First-principles data

Within ωB97X-D3(BJ), gaseous BrF2⁻ (singlet, anion of: bromine difluoride) is found to have a zero-point energy of 0.082 eV.

the elementary step Mo(NH<sub>2</sub>)Br<sub>3</sub>* → Mo(NH<sub>2</sub>)Br<sub>2</sub>* + Br* on β-Mo<sub>2</sub>N(001) (Mo/N termination) was studied in optB88-vdW//rev-vdW-DF2 (remark: this method puts whole depositions too far uphill), where its reaction energy (each species adsorbed separately) equals -0.01 eV.